Within r²SCAN+rVV10//rev-vdW-DF2, the CH3OH adsorbate on Ru(0001) (remark: the same calculation in rev-vdW-DF2 missed its lab check on binding energies) is found to have a harmonic free energy of adsorption at 10 Pa (200 °C) of 0.26 eV, a harmonic free energy of adsorption at 10 Pa (300 °C) of 0.49 eV and a harmonic free energy of adsorption at 10 Pa (400 °C) of 0.72 eV.
Within r²SCAN+rVV10//rev-vdW-DF2, the CH2CCO adsorbate on Rh(111) (remark: the same calculation in rev-vdW-DF2 missed its lab check on binding energies; the slab's lower magnetic state isn't used) is found to have a harmonic free energy of adsorption at 10 Pa (200 °C) of -2.09 eV, a harmonic free energy of adsorption at 10 Pa (300 °C) of -1.81 eV and a harmonic free energy of adsorption at 10 Pa (400 °C) of -1.53 eV.
the CHCCHCHCCH adsorbate on Mo(111) was studied in r²SCAN+rVV10//rev-vdW-DF2 (remark: the same calculation in rev-vdW-DF2 missed its lab check on binding energies), where its harmonic free energy of adsorption at 10 Pa (200 °C) equals -6.37 eV, its harmonic free energy of adsorption at 10 Pa (300 °C) equals -6.04 eV and its harmonic free energy of adsorption at 10 Pa (400 °C) equals -5.70 eV.
Within RPBE//rev-vdW-DF2, MoF6(ads) on β-Mo2N(001) (Mo/N-term.) (remark: the same calculation in rev-vdW-DF2 missed its lab check on binding energies) is found to have a harmonic free energy of adsorption at 10 Pa (200 °C) of -1.31 eV, a harmonic free energy of adsorption at 10 Pa (300 °C) of -1.06 eV and a harmonic free energy of adsorption at 10 Pa (400 °C) of -0.80 eV.
the Al(CH3)2F adsorbate on W(110) was studied in optB88-vdW//rev-vdW-DF2 (remark: the same calculation in rev-vdW-DF2 missed its lab check on binding energies; a bond is so stretched that an adsorbate may be little more than its pieces; some starts fell apart, so it may be short-lived), where its harmonic free energy of adsorption at 10 Pa (200 °C) equals -0.36 eV, its harmonic free energy of adsorption at 10 Pa (300 °C) equals -0.07 eV and its harmonic free energy of adsorption at 10 Pa (400 °C) equals 0.22 eV.
Within optB88-vdW//rev-vdW-DF2, a cyclo[CH2CH2CH2CHCH] adsorbate on tetragonal MoSi2(112) with Si termination (remark: the same calculation in rev-vdW-DF2 missed its lab check on binding energies) is found to have a harmonic free energy of adsorption at 10 Pa (200 °C) of 0.02 eV, a harmonic free energy of adsorption at 10 Pa (300 °C) of 0.30 eV and a harmonic free energy of adsorption at 10 Pa (400 °C) of 0.58 eV.
RhF5 adsorbed on Si-terminated MnP-type RhSi(011) (axes b < a < c) was studied in r²SCAN+rVV10//rev-vdW-DF2 (remark: the same calculation in rev-vdW-DF2 missed its lab check on binding energies), where its harmonic free energy of adsorption at 10 Pa (200 °C) equals -5.98 eV, its harmonic free energy of adsorption at 10 Pa (300 °C) equals -5.70 eV and its harmonic free energy of adsorption at 10 Pa (400 °C) equals -5.41 eV.
HBr adsorbed on N-terminated ε-TaN(10-11) was studied in RPBE//rev-vdW-DF2 (remark: the same calculation in rev-vdW-DF2 missed its lab check on binding energies), where its harmonic free energy of adsorption at 10 Pa (200 °C) equals 0.75 eV, its harmonic free energy of adsorption at 10 Pa (300 °C) equals 0.97 eV and its harmonic free energy of adsorption at 10 Pa (400 °C) equals 1.18 eV.
[CH3][N]1[SiH]2[N]([CH3])[C]12[CH3] adsorbed on Co(0001) was studied in rev-vdW-DF2 (remark: this method missed its lab check on binding energies; some starts fell apart, so it may be short-lived), where its harmonic free energy of adsorption at 10 Pa (200 °C) equals -2.07 eV, its harmonic free energy of adsorption at 10 Pa (300 °C) equals -1.79 eV and its harmonic free energy of adsorption at 10 Pa (400 °C) equals -1.53 eV.
CH3C(CH2)OH on the Al/Rh-terminated (110) surface of RhAl was studied in optB88-vdW//rev-vdW-DF2 (remark: the same calculation in rev-vdW-DF2 missed its lab check on binding energies), where its harmonic free energy of adsorption at 10 Pa (200 °C) equals 0.29 eV, its harmonic free energy of adsorption at 10 Pa (300 °C) equals 0.56 eV and its harmonic free energy of adsorption at 10 Pa (400 °C) equals 0.84 eV.
Within r²SCAN+rVV10//rev-vdW-DF2, the CH3CH2I adsorbate on Cu(111) (remark: the same calculation in rev-vdW-DF2 missed its lab check on binding energies) is found to have a harmonic free energy of adsorption at 10 Pa (200 °C) of 0.32 eV, a harmonic free energy of adsorption at 10 Pa (300 °C) of 0.56 eV and a harmonic free energy of adsorption at 10 Pa (400 °C) of 0.79 eV.
atomic Cl adsorbed on Al/Ni-terminated NiAl(110) was studied in rev-vdW-DF2 (remark: this method missed its lab check on binding energies), where its harmonic free energy of adsorption at 10 Pa (200 °C) equals -2.35 eV, its harmonic free energy of adsorption at 10 Pa (300 °C) equals -2.15 eV and its harmonic free energy of adsorption at 10 Pa (400 °C) equals -1.95 eV.
Al(CH3)Cl2 adsorbed on Al-terminated γ-TiAl(110) was studied in optB88-vdW//rev-vdW-DF2 (remark: the same calculation in rev-vdW-DF2 missed its lab check on binding energies), where its harmonic free energy of adsorption at 10 Pa (200 °C) equals -0.42 eV, its harmonic free energy of adsorption at 10 Pa (300 °C) equals -0.15 eV and its harmonic free energy of adsorption at 10 Pa (400 °C) equals 0.11 eV.
Al(C2H5)Cl2 adsorbed on Al-terminated θ-CuAl2(001) was studied in r²SCAN+rVV10//rev-vdW-DF2 (remark: the same calculation in rev-vdW-DF2 missed its lab check on binding energies), where its harmonic free energy of adsorption at 10 Pa (200 °C) equals -0.46 eV, its harmonic free energy of adsorption at 10 Pa (300 °C) equals -0.19 eV and its harmonic free energy of adsorption at 10 Pa (400 °C) equals 0.07 eV.
Al(C2H5)I2* on Al-terminated Al3Ti(110) was studied in optB88-vdW//rev-vdW-DF2 (remark: the same calculation in rev-vdW-DF2 missed its lab check on binding energies), where its harmonic free energy of adsorption at 10 Pa (200 °C) equals -0.65 eV, its harmonic free energy of adsorption at 10 Pa (300 °C) equals -0.37 eV and its harmonic free energy of adsorption at 10 Pa (400 °C) equals -0.09 eV.
Within r²SCAN+rVV10//rev-vdW-DF2, Si2H6 on Ni-terminated δ-Ni2Si(100), indexed with b < a < c (remark: the same calculation in rev-vdW-DF2 missed its lab check on binding energies) is found to have a harmonic free energy of adsorption at 10 Pa (200 °C) of -2.16 eV, a harmonic free energy of adsorption at 10 Pa (300 °C) of -1.88 eV and a harmonic free energy of adsorption at 10 Pa (400 °C) of -1.60 eV.